Computed values

compound  symmetry  case  theory  remark  resonant frequency of phonon–defect scattering [THz]
beta-silicon carbide  -  Fe atom occupying a Si lattice site, q = -1, 5 unpaired spins  HSE06 (partly with r²SCAN force constants) + T-matrix  not checked against measurements; the defect's scattering is probably a little low; a weak resonance can come from the cell's size; leaves out scattering by the defect's spin or reorientation  6.2
C  Fd-3m  interstitial B, neutral, 1 unpaired electron  r²SCAN + T-matrix  not checked against measurements; leaves out scattering by the defect's spin or reorientation  10